## TaCo4Ga3 (I4/mmm)
r²SCAN results
epitaxial strain on MgO(001) at the optimal symmetry-conserving lattice match: 2.2 %
smallest commensurate supercell area on MgO(001) with strain ≤ 2%: 150 Å²
epitaxial strain on MgO(001) (best simple symmetry-preserving lattice match): 2.2 %
in-plane strain for the best simple epitaxial match to (001)-oriented MgO: 2.2 %